Calculated properties

When RuCl(CO)$_{2}$(ads) → RuCl(CO)(ads) + CO(ads) on Ru(0001) is calculated with optB88-vdW//rev-vdW-DF2 (remark: the same calculation in rev-vdW-DF2 missed its lab check), the activation barrier from the adsorbed reactant is 0.12 eV.
We ran RPBE//rev-vdW-DF2 on the reaction Cu(acac)2* → Cu(CH3C(O)CHC(CH2)O)(acac)* + H* on Al-terminated θ-CuAl2(001) precovered with 3.8 CH3 per nm² (1.83 nm² cell, acac: acetylacetonate) (remark: the surface itself rearranges; it may split as it lands; the search may have missed a lower arrangement of the layer) and found that its activation barrier from the adsorbed reactant is 1.16 eV.
When the loss of one H atom from adsorbed CH$_{3}$CH$_{2}$CH to the Rh(211) surface, leaving CH$_{3}$CH$_{2}$C* and H* is calculated with optB88-vdW//rev-vdW-DF2 (remark: the same calculation in rev-vdW-DF2 missed its lab check), the activation barrier from the adsorbed reactant is 0.31 eV.
When the reaction MoH2Cp2* → MoH2(Cp)* + (Cp)* on Mo/N-terminated β-Mo2N(001) is calculated with RPBE//rev-vdW-DF2 (remark: it probably has a faster way to split), the activation barrier from the adsorbed reactant is 0.01 eV and the energy of the transition state relative to the gas-phase reactant is -1.31 eV.
We ran rev-vdW-DF2 on the reaction Mo(CH2CHCH2)Cp(CO)2* → Mo(CH2CHCH2)(CO)2* + (Cp)* on Mo(110) precovered with 1.7 CH2CHCH2 per nm² (1.75 nm² cell) (remark: this method missed its lab check on clean surfaces' barriers; an adsorbed state may be short-lived; a lower path may have been missed; only an estimate, as no saddle converged; DFT didn't follow the whole path) and found that its activation barrier from the adsorbed reactant is 2.95 eV.
We ran RPBE//rev-vdW-DF2 on the reaction CH2CHCH* → CH2CCH* + H* on Al/Rh-terminated RhAl(110) and found that its activation barrier from the adsorbed reactant is 0.94 eV.
We ran optB88-vdW//rev-vdW-DF2 on *AlH$_{2}$I → *AlH$_{2}$ + *I on the Al/Ir-terminated IrAl(110) facet (remark: the same calculation in rev-vdW-DF2 missed its lab check; a bond is so stretched that an adsorbate may be little more than its pieces; the barrier may be far too high, as the path may not begin at the reactant's lowest pose; the saddle is mainly another motion than the bond's breaking) and found that its activation barrier from the adsorbed reactant is 0.57 eV.
When scission of surface-bound CCCC into surface-bound CCC and a carbon adatom on the Al/Sc termination of Al$_{3}$Sc(111) is calculated with optB88-vdW//rev-vdW-DF2 (remark: the same calculation in rev-vdW-DF2 missed its lab check), the activation barrier from the adsorbed reactant is 1.34 eV.
We ran optB88-vdW//rev-vdW-DF2 on SiI$_{2}$N(C(CH$_{3}$)(NCH$_{3}$))(CH$_{3}$)* → SiIN(C(CH$_{3}$)(NCH$_{3}$))(CH$_{3}$)* + I* on the Ru/Si-terminated (110) surface of CsCl-type RuSi (remark: the same calculation in rev-vdW-DF2 missed its lab check; the saddle has no imaginary mode on a rigid slab) and found that its activation barrier from the adsorbed reactant is 0.35 eV.
When the reaction Ti(NH3)I3* → Ti(NH2)I3* + H* on N/Ti-terminated TiN(100) is calculated with rev-vdW-DF2 (remark: this method missed its lab check), the activation barrier from the adsorbed reactant is 0.46 eV.
When the surface reaction Al(N(CH$_{3}$)$_{2}$)3I(ads) → Al(N(CH$_{3}$)$_{2}$)3(ads) + I(ads) on aluminum-terminated γ-TiAl(110) is calculated with RPBE//rev-vdW-DF2, the activation barrier from the adsorbed reactant is 0.63 eV.
We ran rev-vdW-DF2 on *SiFI2 → *SiI2 + *F on TaSi2(10-12) (Si-terminated) (remark: this method missed its lab check) and found that its activation barrier from the adsorbed reactant is 0.57 eV.